Simulation summary

r²SCAN+rVV10 predicts that the band of the Ge-H stretch of GeH2 bonded to two Si (the lower in wavenumber of 2 such; one mode per cell) at the reacting site before the step Cl* + H* → HCl(g) (with one atom from each of two neighbouring top atoms that aren't dimerised (SiH-Cl and GeH-H); each site atom also has an outer H) on otherwise H-covered Si(001)-2×1 (2.4 nm² cell) (remark: not checked against measurements; this method's intensities are noisy on Si and Ge, and weak ones by twofold or more) has an IR intensity per cell with the field normal to the surface of 5.0 km/mol.